| crystal | symmetry | theory | result |
|---|---|---|---|
| rhombohedral Ni2SrTeO6 | R3 | r2SCAN+U | number of 2p electrons per oxygen atom in filled states 5.1; occupied O 2p band center relative to the valence band maximum -2.60 eV |
| tetragonal AuMg8 | I4/mmm | DFT (r2SCAN) | unscreened Drude plasma energy 6.68 eV; minimum unscreened ħω_p over polarizations 6.32 eV; lowest plasmon energy 10.71 eV; localized surface plasmon resonance quality factor −ε1/ε2 at 633 nm 2.0; total solar absorptance of an opaque surface 15 %; daylight transmittance of a 10 nm film 20 % |
| monoclinic AgPdLa2 | P21/m | DFT (r2SCAN) | elastic tensor component C46 1.5 GPa |
| rhombohedral PtLa8As3Te4 | R-3m | r2SCAN+rVV10 | N(EF) 0.39 per eV per atom |